First-principles data

At the r²SCAN level, WO₃ (space group R-3c) (remark: doubtful: it includes the strain energy of another functional's geometry) shows a formation energy from the elements of -2.3 eV atom⁻¹. Experimentally, WO3 (monoclinic, P21/c) has a formation enthalpy of -842.7 kJ/mol (298 K).
At the GGA-PBE level, Al₂SbAs (space group Pmc2₁) (SL with (m, n) = (1, 1)) shows a mean As–neighbor distance (4 nearest neighbors) of 2.509 Å.
According to PET-OMat-S (machine-learned potential), CuNiRh (space group Imm2) has an atomic volume of 12 Å3/atom.
According to rev-vdW-DF2, a two-dimensional crystal of BP (bilayer, 180° twist, B above a hollow site) has a valence band maximum below the vacuum level of 4.9 eV.
According to r²SCAN, MoZr₂HfN₄ (space group Cm) has a theoretical electronic band gap of 0.0 eV.
At the GGA-PBEsol level, Ga4N2AsP (space group Pm) (1 + 1 superlattice) shows a theoretical electronic band gap of 0.0 eV.
According to optB88-vdW, MoZr₂HfC₂N₂ (space group Pm) (SL with (m, n) = (2, 2)) has a formation energy from the elements of -1.0 eV atom⁻¹.
According to optB88-vdW, C15 Co₂Hf (space group Fd-3m) has a density of states within about 0.4 eV of the Fermi energy of 1.362 states/eV per atom, a spin polarisation near the Fermi level of -9.59 % and a maximum local spin moment of 0.201 Bohr magnetons.
According to CHGNet 0.3.0+D3(BJ) (machine-learned potential), In₂PAs (space group Pmn2₁) has an atomic volume of 27 Å3/atom.
According to PBE+D3, NaLi₂Si (space group I4/mmm) (remark: doubtful: it includes the strain energy of another functional's geometry) has a formation energy from the elements of -0.1 eV atom⁻¹.
At the HSE06@PBE level, a sheet of MoSe2 (two layers, turned 180°, Se over Mo) shows a theoretical electronic band gap of 1.7 eV.
At the GGA-PBE level, GaAlCdS₄ (space group P2) (SL with (m, n) = (2, 2)) shows a conduction-band effective mass of 0.24 mₑ.
According to MACE-MPA-0 (machine-learned potential), CdMgGe₂As₄ (space group I-4) (SL with (m, n) = (1, 1)) has a bulk modulus of 55 GPa.
According to LDA, MoVTe2Se2 (space group P3m1) has a net magnetic moment μ of 0.1 μB per atom.
At the SevenNet-l3i5 (machine-learned potential) level, CsLuSeS (space group P2/m) (1 + 1 superlattice) shows a polycrystalline shear modulus in the Voigt-Reuss-Hill approximation of 22.71 GPa, a Young's modulus (Voigt–Reuss–Hill average) of 56.96 GPa, a ν (Hill average) of 0.254, an isotropic aggregate V_P of 3.452 km s⁻¹, a v_t (polycrystal) of 1.982 km s⁻¹ and a θ_D^el of 210.7 K.
At the PW91 level, WNb (space group P4/nmm) (SL with (m, n) = (4, 4)) shows a density of states within about 0.4 eV of the Fermi energy of 0.687 states/eV per atom.
At the GGA-PBEsol level, Al₃PSbAs (space group Pmm2) (SL with (m, n) = (2, 2)) shows a conduction-band effective mass of 0.34 mₑ.
According to PBE+D3(BJ), a sheet of InScSTe2 (two layers, turned 180°, S over In) has a bilayer binding energy of 0.353 J/m².
According to GGA-PBEsol, Co2PdPtNi4 (space group P2/m) (1 + 1 superlattice) has a formation energy from the elements of 0.0 eV atom⁻¹.
According to PBE+D3(BJ), a two-dimensional crystal of In₂Te₃ has a density of states within about 0.2 eV of the Fermi energy of 0.392 states/eV per atom.
At the PBE+D3(BJ) level, a two-dimensional crystal of ZrSSe shows a unit-cell parameter a of 3.696 Å, a mean distance to the closest neighbouring atom of 2.600 Å and a vertical height h between the lowest and highest atoms of 3.048 Å.
According to PBE+D3(BJ), a sheet of BiSbSeTe2 (two layers, turned 180°, Te over Sb) has a theoretical minimum direct band gap of 0.558 eV.
At the GGA-PBE level, Ta₂LuLaO₈ (space group P-1) (SL with (m, n) = (2, 2)) shows a mean La–neighbor distance (8 nearest neighbors) of 2.488 Å.
At the Stillinger-Weber (force field) level, Cd₂Zn₂S₂TeSe (space group Fmm2) (SL with (m, n) = (1, 1)) shows a polycrystalline shear modulus in the Voigt-Reuss-Hill approximation of 32.96 GPa, a Young's modulus (Voigt–Reuss–Hill average) of 84.73 GPa, a frequency of the highest optical mode at Γ in the computed cell of 420.3 cm-1, a ν (Hill average) of 0.285, an isotropic aggregate V_P of 4.604 km s⁻¹ and a v_t (polycrystal) of 2.523 km s⁻¹.